Relaxed structures from a DFT study of O on Se's site in MgZnSe2 (P-4m2)

They can include metastable forms and reference structures, such as a clean host or a free molecule. Learned potentials proposed many of the starting structures, and made any amorphous part.

A periodic cell (Mg12OSe23Zn12, charge +2), relaxed in DD-RSH-CAM:
48
Lattice="-4.0806 -8.1612 -5.8158 4.0806 -8.1612 5.8158 -8.1612 4.0806 5.8158" pbc="T T T"
Zn -6.654 -6.063 -2.492
Zn -1.837 -6.115 -2.294
Se -6.112 -8.146 -1.451
Se -1.92 -12.292 -1.43
Se -6.202 -3.987 -1.361
Se -1.989 -8.255 -1.314
Se -2.016 -3.976 -1.304
Mg -8.427 -4.091 -0.11
Mg -4.024 -12.219 -0.042
Mg -8.171 -8.118 0.08
Mg -4.093 -8.144 0.1
Mg -4.12 -4.081 0.11
Mg 0.058 -8.275 0.203
Mg 0.045 -3.986 0.208
Se -9.664 -2.01 1.088
Se -4.038 -10.228 1.486
Se -8.191 -6.006 1.482
Se 0.068 -10.432 1.572
Se -4.022 -6.104 1.553
Se 0.026 -6.137 1.573
Se -4.032 -2.007 1.552
Se 0.107 -1.819 1.557
Zn -6.139 -10.228 2.751
Zn -6.118 -6.031 2.795
Zn -2.022 -10.207 2.878
Zn -1.94 -2.017 2.903
Zn -10.133 -6.166 2.99
Zn -1.997 -6.139 2.983
Zn -5.587 -2.031 3.362
Se -6.202 -8.124 4.038
Se -6.192 -12.318 4.057
Se -2.007 -4.055 4.308
Se -2.049 -8.223 4.361
Se 2.142 -8.143 4.396
Se -6.159 -4.118 4.357
Se -6.157 0.054 4.363
Mg -4.271 -8.113 5.58
Mg -7.966 -11.976 5.817
Mg -7.959 -8.421 5.815
Mg 0.043 -8.177 5.795
Mg -4.048 -4.16 5.82
O -7.319 -10.199 6.44
Se -4.134 -2.076 7.245
Se -4.133 -6.254 7.261
Se 0.023 -6.123 7.269
Zn -2.078 -6.22 8.571
Zn -6.071 -6.089 8.784
Zn -6.088 -2.057 8.767

A periodic cell (Mg12OSe23Zn12), relaxed in DD-RSH-CAM with forces of up to 0.14 eV/Å left:
48
Lattice="-4.0806 -8.1612 -5.8158 4.0806 -8.1612 5.8158 -8.1612 4.0806 5.8158" pbc="T T T"
Mg -4.058 -7.79 -5.506
Zn -5.794 -6.122 -3.141
Zn -2.34 -6.129 -3.127
Zn -2.035 -10.258 -2.892
Se -6.062 -8.102 -1.624
Se -2.107 -8.12 -1.606
Se -6.058 -4.149 -1.611
Se -2.097 -4.137 -1.601
Se -1.947 -12.274 -1.405
Mg -8.119 -8.15 -0.071
Mg -8.12 -4.114 -0.069
Mg -4.067 -12.24 -0.008
Mg -4.093 -8.17 -0.01
Mg -0.055 -8.19 -0.037
Mg -4.088 -4.099 -0.001
Mg 0.008 -12.614 0.326
O 0.007 -14.286 1.456
Se 0.038 -10.278 1.486
Se -4.081 -10.197 1.52
Se -8.158 -6.139 1.488
Se -4.117 -6.142 1.531
Se 0.006 -6.116 1.482
Se -8.282 -2.073 1.467
Se -4.125 -2.045 1.493
Se 0.009 -1.961 1.469
Zn -6.119 -10.194 2.949
Zn -2.001 -10.2 2.893
Zn -2.038 -6.121 2.892
Zn -6.207 -2.051 2.88
Zn -2.037 -2.044 2.872
Zn -6.168 -6.177 2.967
Se -2.03 -8.163 4.309
Se -6.148 -4.086 4.305
Se -2.036 -4.072 4.297
Se -6.124 0 4.281
Se -6.186 -12.2 4.402
Se -6.208 -8.207 4.428
Se 2.139 -8.108 4.408
Mg -4.085 -8.157 5.817
Mg 0.018 -8.139 5.816
Mg -4.088 -4.065 5.813
Mg -8.195 0.03 5.764
Se -4.038 -6.104 7.335
Se 0.11 -6.102 7.344
Se -4.061 -2.01 7.303
Zn -6.107 -2.026 8.742
Zn -6.087 -6.066 8.763
Zn -1.994 -6.07 8.76

A periodic cell (Mg12OSe23Zn12, charge -1, net moment 1 μB), relaxed in DD-RSH-CAM with forces of up to 0.25 eV/Å left:
48
Lattice="-4.0806 -8.1612 -5.8158 4.0806 -8.1612 5.8158 -8.1612 4.0806 5.8158" pbc="T T T"
Zn -5.93 -6.126 -3.222
Se -6.053 -8.088 -1.599
Se -6.069 -4.166 -1.606
Se -1.999 -8.124 -1.514
Se -2.003 -4.121 -1.508
Se -1.97 -12.236 -1.446
Mg -4.054 -12.244 -0.003
Mg -4.048 -8.158 -0.025
Mg 0.017 -8.218 0.025
Mg -8.078 -8.143 -0.034
Mg -8.105 -4.103 -0.049
Mg -4.062 -4.103 -0.028
Mg -0.059 -15.919 0.302
Mg -0.053 -12.649 0.32
O -0.544 -14.29 1.172
Se 0.031 -10.315 1.506
Se -4.086 -10.192 1.518
Se -8.118 -6.127 1.511
Se -4.095 -6.134 1.53
Se 0.037 -6.117 1.504
Se -8.02 -2.077 1.479
Se -4.008 -2.048 1.484
Se 0.07 -1.921 1.496
Zn -10.277 -2.038 2.674
Zn -2.008 -10.221 2.902
Zn -2.019 -6.119 2.889
Zn -6.032 -2.046 2.91
Zn -1.959 -2.022 2.893
Zn -6.106 -10.201 2.975
Zn 2.045 -10.2 2.972
Zn -6.128 -6.178 2.987
Zn -10.155 -6.118 2.955
Zn 2.067 -6.105 2.955
Se -2.039 -8.163 4.297
Se -6.085 -4.092 4.337
Se -2.018 -4.07 4.299
Se -6.081 0.002 4.329
Se -6.193 -12.2 4.432
Se -6.199 -8.205 4.439
Se 2.098 -8.145 4.36
Mg -4.078 -8.179 5.837
Mg 0.011 -8.135 5.808
Mg -4.045 -4.079 5.846
Mg -8.139 0.06 5.836
Se -4.074 -6.123 7.35
Se -0.046 -6.106 7.338
Se -4.045 -2.016 7.324
Zn -2.058 -6.069 8.799

A periodic cell (Mg12OSe23Zn12, charge -2), relaxed in DD-RSH-CAM:
48
Lattice="-4.0806 -8.1612 -5.8158 4.0806 -8.1612 5.8158 -8.1612 4.0806 5.8158" pbc="T T T"
Zn -6.111 -6.133 -3.199
Zn -1.977 -10.184 -2.811
Se -6.053 -8.093 -1.57
Se -1.964 -8.077 -1.551
Se -6.071 -4.169 -1.6
Se -1.977 -4.141 -1.528
Se -1.914 -12.232 -1.433
Mg -3.986 -8.154 -0.057
Mg -4.019 -4.098 -0.059
Mg -3.995 -12.265 0.002
Mg -8.068 -8.143 0.003
Mg -8.103 -4.082 -0.037
Mg 0.002 -4.004 0.025
Mg -0.047 -15.813 0.429
Mg -0.011 -12.792 0.476
O -0.999 -14.307 1.055
Se 0.022 -10.335 1.489
Se -4.08 -10.191 1.504
Se -8.099 -6.113 1.519
Se -4.065 -6.128 1.509
Se 0.062 -6.12 1.495
Se -7.876 -2.073 1.466
Se -3.948 -2.05 1.487
Se 0.107 -1.899 1.505
Zn -10.384 -1.986 2.262
Zn -2.002 -10.222 2.889
Zn -1.99 -6.121 2.88
Zn -5.957 -2.042 2.938
Zn -1.912 -2.021 2.899
Zn -6.089 -10.196 2.998
Zn 1.997 -10.212 3.003
Zn -6.094 -6.186 2.981
Zn 2.072 -6.107 2.99
Se -2.012 -8.161 4.29
Se -1.982 -4.074 4.307
Se -6.192 -8.19 4.437
Se 2.129 -8.158 4.366
Se -6.048 -4.098 4.351
Se -6.071 0.004 4.367
Se -6.209 -12.194 4.46
Mg -4.065 -8.199 5.832
Mg 0.051 -8.124 5.814
Mg -8.151 -4.151 5.819
Mg -4.012 -4.096 5.863
Se -0.198 -6.108 7.344
Se -4.032 -2.03 7.339
Se -4.127 -6.142 7.351
Zn -2.153 -6.058 8.838
